Calculated properties

## non-crystalline HfO2 carrying 6.7 OH per nm² of surface, surface O atom (bonded to 2 Hf, and to C of the adsorbate; 2.3 Å below the adsorbate-free surface's top heavy atom) beside intact adsorbed CF2, surface coverage 0.84 nm⁻²
r²SCAN+rVV10 results
remark: one small patch, and a learned potential made the glass; partly dissociated, with a bond stretched by over 18%; at best metastable, as a reacted form is lower; a bond of the surface opens
minimum bond distance r_min(O–Hf): 2.15 angstrom
longest O–Hf bond length: 2.28 angstrom
distance from surface O to the bonded C atom of the adsorbate: 1.35 angstrom